DFT results

Task: estimate the DFT (LDA) result for Ga₂AlN₃ [P3m1, no. 156] (under +2.25% shear between [11̄00] and [0001]).
Answer: electron effective mass 0.20 electron masses

Q: What does PBEsol+U give for MgHgZnTe₃ [Imm2, no. 44] (ε_[010] = +1%, uniaxial)?
A: The hole mass (harmonic mean over directions) is 0.171 m_e.

Q: What does DFT (r2SCAN) give for orthorhombic tridymite (SiO2) [C2221] (+2% uniaxial strain along [010])?
A: The electron effective mass is 0.55 electron masses.
When SiO2 (amorphous) is measured, the electron mass is 0.5 m_e (film, tunnelling effective mass, thermally grown thin oxide, Fowler-Nordheim tunnelling).

Task: estimate the DFT-PBE result for RuGe [Pm-3m].
Answer: bulk modulus 212 GPa